Calculations on amorphous Mo61Ti26Al13 with r2SCAN (remark: a learned potential made the glass; some cells are partly ordered) yield an isochoric specific heat capacity from harmonic phonons at 100 K of 0.192 J/g·K, an isochoric specific heat capacity from harmonic phonons at 150 K of 0.252 J/g·K, an isochoric specific heat capacity from harmonic phonons at 200 K of 0.283 J/g·K, an isochoric specific heat capacity from harmonic phonons at 250 K of 0.300 J/g·K, an isochoric specific heat capacity from harmonic phonons at 300 K of 0.310 J/g·K and an isochoric specific heat capacity from harmonic phonons at 400 K of 0.320 J/g·K.